vdW-DF3-opt1 run on double perovskite NaBa2O6I, (110) face, 11.7 Å slab finished: E_vac − E_CBM = 3.4 eV
TASK run on Ag2ClBr (I-42d), (110) surface, 6.4 Å film finished: E_vac − E_CBM = 3.6 eV